Calculated properties

1. Ge6SSe3Te2 (Pmm2): SOGGA volume 22.3 Å3/atom
2. ZnGa2ZrN4 (I-4): PBEsol0 lowest zone-centre optic mode frequency (negative when imaginary) 176.2 1/cm
3. AgSc3As2Se2 (P-4m2): GGA-PBEsol direction-averaged hole mass mh (harmonic mean) 0.916 m_e, Hill-averaged shear modulus GH 6.31 GPa, modulus of elasticity (Hill average) 18.25 GPa, C11 72.43 GPa, C12 52.91 GPa
4. BaSrCu4O4 (I-4m2): PET-OMAD-S (machine-learned potential) vt (polycrystal) 2.032 km/s, ΘD (elastic) 274.3 K
5. Pt2NiZn (Cmmm): HSE12s (remark: doubtful: the cell isn't fully relaxed; without LO-TO splitting) highest-frequency Γ mode without LO–TO splitting 244 1/cm
6. LiSrAs (P-6m2): DFT-LDA (remark: without LO-TO splitting) highest-frequency Γ mode without LO–TO splitting 420 1/cm
7. CoPd7 (Fm-3m): HSE spin polarisation near the Fermi level -67.28 %, Hill-averaged shear modulus GH 61.45 GPa, modulus of elasticity (Hill average) 164.4 GPa, C11 220.4 GPa, C12 142.5 GPa, C44 83.41 GPa
8. AuNCO (Cmcm): HSE06+D3(BJ) calculated minimum direct band gap 2.266 eV